{"compound": "argutite (GeO2)", "system": "point defect Cu_Ge, net spin moment: 3 μB for charge 0, 2 μB for charge -1", "method": "HSE06", "remark": "such energies were too low in their lab check", "vertical luminescence energy for conduction-band electron capture, initial defect charge 0 [eV]": 2.29, "vertical photoionization energy for hole emission from charge state 0 [eV]": 1.48}
{"compound": "HfZrO4", "space_group": "Pc, no. 7", "system": "W_Hf–Al_Hf pair, polar orthorhombic phase, Hf and Zr in alternate (001) planes, charge 0, spin 1/2, about C1 symmetry, nucleus: Al with 6 O at 1.89 to 2.13 Å, part of the defect, 3.76 Å from the atom with the most spin", "method": "HSE06", "remark": "the isotropic part lacks core polarization", "a_iso(²⁷Al) [MHz]": -0.28, "b(²⁷Al) = (A_∥ − A_iso)/2 [MHz]": 0.37}
{"compound": "m-ZrO2", "system": "vanadium atom occupying a Zr lattice site, most stable geometry for each charge state", "method": "DD-r2SCAN", "remark": "the supercell may bias an open shell's anisotropy; not checked against measurements", "minimum principal component of the elastic dipole tensor for q = 0 (positive = expansive) [eV]": -12.4, "intermediate eigenvalue of the elastic dipole tensor in charge state 0 (positive for lattice expansion) [eV]": -7.8, "elastic dipole tensor, max. principal value (q = 0, > 0 for expansion) [eV]": -4.8}
{"compound": "BH3 on the (0001) face of ruthenium precovered by N,N′-dimethylacetamidinate at 3.1 per nm²", "system": "1.59 nm² cell, Me-amd: N,N'-dimethylacetamidinate", "method": "RPBE//rev-vdW-DF2", "remark": "the same calculation in rev-vdW-DF2 missed its lab check on clean surfaces; the clean surface's cell may differ in width", "E_ads − E_ads(clean surface), positive if weaker [eV]": 0.61}
{"compound": "monoclinic HfO2", "system": "V_O–W_Hf pair, charge +2, spin 1, on the O site with 3 Hf at a mean 2.08 Å, about C1 symmetry, nucleus: O with 1 W at 1.93 Å and 2 Hf at 2.12 to 2.22 Å, 1.93 Å from the atom with the most spin", "method": "HSE06", "¹⁷O A-tensor eigenvalue of smallest magnitude [MHz]": 3.86, "principal component of A(¹⁷O) with the second-largest magnitude [MHz]": -5.44, "¹⁷O HFC principal value A_ii (greatest in magnitude) [MHz]": 8.17, "A_iso^core(¹⁷O) [MHz]": 0.48}
{"compound": "Ti", "space_group": "P6_3/mmc, no. 194", "method": "PBEsol on rescaled r2SCAN geometries", "remark": "not checked against measurements", "area-normalized bulk ballistic conductance G_bal/A along [1-210] at room temperature [×10¹⁵ S/m²]": 0.653}
{"compound": "Si", "space_group": "Fd-3m", "system": "O on Si's site at the 90° Shockley partial, Burgers vector 1/6⟨112⟩, line along ⟨110⟩, glide plane (111), core structure: glide set, with the single-period reconstruction, one defect per 15.4 Å of line", "method": "HSE06 on r2SCAN geometries", "remark": "the same calculation in r2SCAN missed its lab check", "binding energy to the dislocation (positive = attractive) at a Fermi level 0.1 eV above the VBM [eV]": 2.66, "binding energy to the dislocation (positive = attractive) at a Fermi level 0.98 eV above the VBM [eV]": 2.49}
{"compound": "excess nitrogen atom in a-Al60Ti40", "system": "in one cell, at the most stable site, with nearby atoms Al 1.99, Ti 2.03, Ti 2.03, Al 2.05, Ti 2.21, Ti 2.26 Å away, without zero-point energy", "method": "PBEsol on rescaled r2SCAN geometries", "remark": "not checked against measurements; a learned potential made the glass", "solution energy E_sol at the lowest-energy site (per atom, referenced to N2 gas) [eV]": -3.09}
{"compound": "hydroxylated α-Al2O3(0001) termination with 15.3 μ-OH/nm²", "system": "Ta atom (in C12H29N3Ta; bonded to 3 N, and to 3 O of the surface) of the adsorbed product of the step O-H* + Ta(NtBu)(NEt2)3 → O-Ta(NtBu)(NEt2)2* + HNEt2, areal coverage of 0.73 per square nanometer", "method": "r2SCAN ΔSCF on r2SCAN+rVV10 geometries", "remark": "not checked against measurements; the product may have lower forms; less sure for a transition metal in a compound", "core-level Ta 4f7/2 binding-energy shift (relative to Ta bonded to 4 N in gaseous Ta(NtBu)(NEt2)3) [eV]": -0.54, "initial-state part of the Ta 4f7/2 shift (relative to Ta bonded to 4 N in gaseous Ta(NtBu)(NEt2)3) [eV]": 0.16, "final-state (screening) part of the Ta 4f7/2 shift (relative to Ta bonded to 4 N in gaseous Ta(NtBu)(NEt2)3) [eV]": -0.70}
{"compound": "ZrF4 (β polymorph), (-111) surface", "system": "ligand transfer F* + B(CH3)3 → CH3* + BF(CH3)2, which hands CH3 to a top Zr atom (originally bonded to 6 F), in-plane supercell area: 1.80 nm2", "method": "r2SCAN+rVV10", "ZPE correction to E_a (from the adsorbed state) [eV]": 0.02, "ΔZPE of the transition state relative to the separated reactants [eV]": 0.06, "ZPE correction to the adsorption energy before reaction [eV]": 0.04, "zero-point energy correction to the reaction energy, from separated reactants to separated products [eV]": -0.04}
{"compound": "protonolysis reaction Ti(CH3)Cl3 + (CH3)2NNH2 → Ti(CH3N(CH3)NH)Cl3 + CH4 in the gas phase", "method": "PBE0-D3(BJ)//ωB97X-D3(BJ)", "remark": "the same calculation in ωB97M-V missed its lab check on activation energies", "298 K activation enthalpy for the singlet channel measured from the separated-reactant asymptote [kJ mol⁻¹]": 25.4}
{"compound": "the aqueous cleavage of the Si-Sb bond of SiH2(OH)-SbH2 (a cluster model of antimony-doped silicon) by NH2O⁻", "system": "3 further explicit waters, etchant at 1 mol/L, associative path", "method": "DLPNO-CCSD(T)/CBS//B3LYP-D4 plus ωB97M-V/SMD solvation", "remark": "this method missed its lab check", "G(reactant complex) − G(separated reactants) at 25 °C [kJ mol⁻¹]": -22.4, "ΔG_TS1 relative to the sum of the isolated reactants (Si–O bond making, T = 25 °C) [kJ mol⁻¹]": 18.2, "relative free energy ΔG of the adduct IM1 at 25 °C (separated reactants taken as zero) [kJ mol⁻¹]": -32.4, "ΔG(isolated reactants → transition state 2) for cleavage of the Si–Sb bond at 25 °C [kJ mol⁻¹]": -21.6, "free energy of intermediate 2, with the bond cleaved and a new group on the centre, relative to the isolated reactants at 25 °C [kJ mol⁻¹]": -48.2, "ΔG(separated reactants → H-transfer TS3) at 25 °C [kJ mol⁻¹]": -17.6}
{"compound": "reaction Al(acac)Cl2* → AlCl2* + acac* on Al/Cu-terminated θ-CuAl2(101)", "system": "acac: acetylacetonate", "method": "r2SCAN+rVV10//rev-vdW-DF2", "remark": "the same calculation in rev-vdW-DF2 missed its lab check; DFT didn't follow the whole path; the top lies below the separated reactants or products", "intrinsic activation energy of the surface step, from the adsorbed reactant [eV]": 0.33, "E_a,app (from the gas-phase reactant) [eV]": -0.89}
{"compound": "bare MgO(100)", "system": "ligand transfer O* + GeF4 → O-GeF3* + F*, which hands F to a top Mg atom (originally bonded to 5 O), 1.41 nm² cell", "method": "rev-vdW-DF2//r2SCAN+rVV10", "remark": "not checked against measurements; a lower path may exist; the saddle may be that of another motion", "activation barrier relative to the adsorbed state [eV]": 1.99, "TS energy relative to separated reactants [eV]": -0.02, "reverse reaction barrier [eV]": 0.03}
{"compound": "rutile TiO2 supercell (16 formula units) containing 2 interstitial H plus 1 Zn substituting for Ti", "system": "most favorable arrangement found, cell and ions relaxed, space group P-1, axes referred to ideal rutile, a ≤ b", "method": "PBEsol on r2SCAN+rVV10 geometries", "remark": "not checked against measurements; the rutile cell can't hold a distortion that may lower it", "mean Born effective charge Z*_aa of O [e]": -2.86, "avg. O Born effective charge (BEC, bb component) [e]": -2.92, "average Born effective charge of O along the c axis [e]": -3.52, "mean Born effective charge Z*_aa of H [e]": 0.76, "avg. H Born effective charge (BEC, bb component) [e]": 0.60, "average Born effective charge of H along the c axis [e]": 0.47}
{"compound": "gas-phase dissociation BMe3(PMe3)⁺ → BMe2(PMe3)⁺ + CH3", "method": "ωB97M-V//ωB97X-D3(BJ)", "remark": "not checked against measurements", "ΔE_diss(0 K) [eV]": 0.25}
{"compound": "AlSe/ZrS2 bilayer with AlSe in the GaSe structure on top, parallel, AbC AbbA stacking", "system": "stacking order: bottom → top, anions: uppercase, in-plane lattices: strained to match", "method": "HSE06 on r2SCAN+rVV10 geometries", "remark": "not checked against measurements", "E_VBM − E_vac (top-side vacuum, k at 0.28 of Γ→K) [eV]": -6.331, "layer 1 character of the valence-band maximum (bottom layer = 1) [%]": 9, "layer 2 character of the valence-band maximum (bottom layer = 1) [%]": 91, "CB edge position (M point) vs. top vacuum level [eV]": -5.012, "layer-projected weight of the conduction band minimum (CBM) on layer 1 from the bottom [%]": 99, "layer-projected weight of the conduction band minimum (CBM) on layer 2 from the bottom [%]": 1}
{"compound": "amorphous SiO2 with 4.1 F atoms/nm²", "system": "C atom (bonded to 3 H and N; C-N 1.45 Å; one of 3 alike) of intact adsorbed Hf(NEtMe)4, areal coverage of 0.69 per square nanometer", "method": "r2SCAN ΔSCF on r2SCAN+rVV10 geometries", "remark": "its lab check passed, but had no case like this; one small patch, and a learned potential made the glass; the surface is metastable, as it has a lower form", "C 1s binding energy (referenced to the vacuum level of the adsorbate-free surface, calibrated to one measured line) [eV]": 291.31}
{"compound": "SiH3SiH2 adsorbed on Ru/Si-terminated CsCl-type RuSi(110) precovered with 2.1 tmm per nm²", "system": "0.97 nm² cell, tmm: trimethylenemethane", "method": "rev-vdW-DF2", "remark": "a bond is so stretched that an adsorbate may be little more than its pieces", "sum of net atomic Bader charges over the adsorbate [e]": 0.31, "work function change upon adsorption, ΔΦ [eV]": 0.10, "maximum harmonic vibrational wavenumber of the adsorbate [cm^-1]": 2110}
{"compound": "a single Cl adatom on bare θ-TaN(0001), ending in Ta", "method": "rev-vdW-DF2", "shortest adatom–Ta bond length at the global-minimum site [Å]": 2.53, "adatom z coordinate at its ground-state site, with the clean surface's topmost atom at z = 0 [Å]": 1.83, "Bader charge at the lowest-energy site [e]": -0.66, "absolute Hirshfeld spin moment of the adatom at its most stable site [μ_B]": 0.00}
{"compound": "H interstitial near the o-Hf0.5Zr0.5O2(100)/a-SiO2 interface", "system": "orthorhombic Hf0.5Zr0.5O2, 6.2 Å from interface 2, O CN = 1 at q = +1, Hf CN = 1 and Zr CN = 1 at q = -1", "method": "HISS", "remark": "one site in one model; shallow levels aren't counted; its depth differs with its charge", "preferred charge state with E_F at the top of the valence band of orthorhombic Hf0.5Zr0.5O2 [e]": 1, "favored charge state at E_F = E_C of orthorhombic Hf0.5Zr0.5O2 [e]": -1}
{"compound": "Ru substituting for Ti at the coincidence interface of C54 TiSi2(001) with Ru(0001)", "system": "solute coverage of one atom per 0.79 nm², 1 surface cells matched to 3, twisted by 29.9°, Ru under 2% and 1.4% strain, shortest axis taken as a and longest as c", "method": "PBEsol", "remark": "the same calculation in r2SCAN missed its lab check; an idealized interface, with no sites tried inside the Ru; the conductor would break within itself first", "Rice-Wang change in cleavage work per impurity atom (negative when embrittling), impurity left on the Ru side of the cleaved interface [eV]": 2.95}
{"compound": "zinc-blende GeSi", "space_group": "F-43m", "system": "Au on Si's site, ordered model, charge +1, no free-carrier scattering", "method": "PBEsol (partly with r2SCAN force constants) + T-matrix and Boltzmann transport", "remark": "the same calculation in r2SCAN missed its lab check on dopants that give free carriers; rough, as it's largely extrapolated to long waves; rough, as its electronic state depends on the k-points; the real, disordered material conducts heat much less well; the force constants are rough", "phononic thermal conductivity at room temperature with 1 × 10²¹ defects per cubic centimetre [W m⁻¹ K⁻¹]": 4.25}
{"compound": "SiI3N(CH3)2 adsorbed on Si/Ti-terminated Ti5Si3(0001)", "method": "rev-vdW-DF2", "remark": "this method missed its lab check; the program warned about an electronic state", "surface binding energy of the adsorbate, E_b (negative if bound) [eV]": -2.00, "formation energy, gas references CH4, NH3, SiH4, HI and H2 [eV]": -2.66}